First-principles data

gaseous Mo(CO)4(NMe3) (name: tetracarbonyl(trimethylamine)molybdenum) was studied in binary-encounter-Bethe (BEB) theory on G0W0 levels//ωB97X-D3(BJ) (remark: not checked against measurements), where its maximum total EI cross section equals 30.4 Å² and its electron kinetic energy at the ionisation cross-section peak (E_peak) equals 80 eV. Within binary-encounter-Bethe (BEB) theory on G0W0 levels//ωB97X-D3(BJ), gaseous PHMe2 (name: dimethylphosphine) (remark: this method missed its lab check) is found to have a maximum total EI cross section of 10.8 Å². Within binary-encounter-Bethe (BEB) theory on Hartree-Fock orbitals with an ωB97M-V threshold, gaseous GeH3(NH2) (name: aminogermane) (remark: this method missed its lab check) is found to have a maximum total EI cross section of 7.13 Å². Within binary-encounter-Bethe (BEB) theory on G0W0 levels//ωB97X-D3(BJ), gaseous FeI3 (name: iron triiodide) (remark: not checked against measurements) is found to have a maximum total EI cross section of 19.4 Å² and an electron kinetic energy at the ionisation cross-section peak (E_peak) of 58 eV. gaseous MnI2 (name: manganese diiodide) was studied in binary-encounter-Bethe (BEB) theory on G0W0 levels//ωB97X-D3(BJ) (remark: not checked against measurements), where its maximum total EI cross section equals 14.4 Å² and its electron kinetic energy at the ionisation cross-section peak (E_peak) equals 56 eV. gaseous SnMe(NH2) (name: amido(methyl)tin) was studied in binary-encounter-Bethe (BEB) theory on Hartree-Fock orbitals with an ωB97M-V threshold (remark: this method missed its lab check), where its maximum total EI cross section equals 10.0 Å². gaseous InOF (name: fluorooxoindium) was studied in binary-encounter-Bethe (BEB) theory on G0W0 levels//ωB97X-D3(BJ) (remark: this method missed its lab check), where its maximum total EI cross section equals 7.30 Å². Within binary-encounter-Bethe (BEB) theory on G0W0 levels//ωB97X-D3(BJ), gaseous RuCl2Br (name: bromodichlororuthenium) (remark: not checked against measurements) is found to have a maximum total EI cross section of 16.3 Å² and an electron kinetic energy at the ionisation cross-section peak (E_peak) of 69 eV. gaseous CF2CFCF2 (name: pentafluoroallyl radical) was studied in binary-encounter-Bethe (BEB) theory on G0W0 levels//ωB97X-D3(BJ) (remark: this method missed its lab check), where its maximum total EI cross section equals 10.7 Å². Within binary-encounter-Bethe (BEB) theory on Hartree-Fock orbitals with an ωB97M-V threshold, gaseous SbCl2(SH) (name: dichloro(sulfanyl)antimony) (remark: this method missed its lab check) is found to have a maximum total EI cross section of 14.1 Å². Within binary-encounter-Bethe (BEB) theory on G0W0 levels//ωB97X-D3(BJ), gaseous IrCp(vtms) (name: (cyclopentadienyl)(vinyltrimethylsilane)iridium) (remark: not checked against measurements) is found to have a maximum total EI cross section of 40.5 Å² and an electron kinetic energy at the ionisation cross-section peak (E_peak) of 68 eV. Within binary-encounter-Bethe (BEB) theory on G0W0 levels//ωB97X-D3(BJ), gaseous InCl3(NHMe2) (name: trichloro(dimethylamine)indium) (remark: this method missed its lab check) is found to have a maximum total EI cross section of 22.4 Å².